Simulation summary

RhPd$_{2}$In$_{6}$ (No. 164)
functional: r2SCAN
volume per atom: 22 Å³ per atom

CuBeP (No. 129)
functional: r2SCAN
volume per atom: 12 Å³ per atom

Mg$_{2}$Fe$_{3}$O$_{8}$ (No. 12)
functional: r2SCAN+U
volume per atom: 10 Å³ per atom

CsRb2Br3 (Immm)
functional: r2SCAN+rVV10
volume per atom: 42 Å³ per atom

Rh$_{7}$Al (No. 225)
functional: r2SCAN
volume per atom: 14 Å³ per atom

PaNS (No. 129)
functional: r2SCAN
volume per atom: 16 Å³ per atom

BaLaPd$_{4}$In$_{2}$ (No. 187)
functional: r2SCAN
volume per atom: 24 Å³ per atom

RaSrCrAmO$_{6}$ (No. 15)
functional: r2SCAN+U
volume per atom: 14 Å³ per atom

V4SiC2P (P-6m2)
functional: r2SCAN
volume per atom: 11 Å³ per atom

Cu$_{3}$Zn$_{13}$ (No. 38)
functional: r2SCAN
volume per atom: 13 Å³ per atom

LaY$_{2}$Au$_{3}$ (No. 123)
functional: r2SCAN
volume per atom: 24 Å³ per atom

LaRh$_{2}$In (No. 123)
functional: r2SCAN
volume per atom: 19 Å³ per atom

Li$_{3}$Mg$_{2}$PaSe$_{6}$ (No. 12)
functional: r2SCAN
volume per atom: 21 Å³ per atom

NaTlMoCl$_{6}$ (No. 163)
functional: r2SCAN+U+rVV10
volume per atom: 29 Å³ per atom

Mn$_{3}$PdS$_{6}$ (No. 148)
functional: r2SCAN
volume per atom: 18 Å³ per atom

BaInGe (No. 194)
functional: r2SCAN
volume per atom: 32 Å³ per atom